Computed values

* Ta2MoAlN2 in P4/nmm, #129, substitutional Ga impurity at the Al site, 1 in 8: PBEsol near-Fermi-level density of states (DOS, window half-width ≈ 0.4 eV) 0.314 states/eV per atom
* Pt2Sn3 in P63/mmc, Ga substituting for Sn (10-fold site), 4.17% Ga: HISS (remark: doubtful: differences from other cells or methods may come from unequal k-meshes, smearings or other settings) near-Fermi-level density of states (DOS, window half-width ≈ 0.4 eV) 0.239 states/eV per atom
* Ni3GeSi2 in P21/m: HISS near-Fermi-level density of states (DOS, window half-width ≈ 0.4 eV) 0.221 states/eV per atom
* Ta5MoN6 in P31m, C substituting for N (next to 5 Ta), 1 in 18: r2SCAN near-Fermi-level density of states (DOS, window half-width ≈ 0.4 eV) 0.203 states/eV per atom
* NbGeTe$_4$, neutral germanium vacancy (V$_\text{Ge}$) in a sheet, 36 atoms per supercell: r2SCAN near-Fermi-level density of states (DOS, window half-width ≈ 0.4 eV) 0.347 states/eV per atom
* monoclinic Y$_8$P$_3$S$_4$ in C2/m, monoclinic, neutral sulfur vacancy (V$_\text{S}$) (site 3 of 3), 30 atoms per supercell: vdW-DF3-opt1 near-Fermi-level density of states (DOS, window half-width ≈ 0.4 eV) 0.431 states/eV per atom
* rhombohedral Co$_9$Nb$_2$Ta in R$\bar{3}$m, rhombohedral: r2SCAN near-Fermi-level density of states (DOS, window half-width ≈ 0.4 eV) 0.878 states/eV per atom, arithmetic mean of the Voigt and Reuss shear moduli 139.3 GPa, Young's modulus (Voigt–Reuss–Hill average) 355.5 GPa, C$_{11}$ 460.7 GPa, C$_{12}$ 174.3 GPa, C$_{13}$ 154.0 GPa
* FeCo2Ga in Fm-3m, Pd substituting for Co, 1 in 16: r2SCAN+rVV10 near-Fermi-level density of states (DOS, window half-width ≈ 0.4 eV) 0.361 states/eV per atom, spin polarisation near the Fermi level -3.96 %, net spin magnetisation per cell 41.51 μ_B, maximum spin magnetic moment on a single atom 3.009 μ_B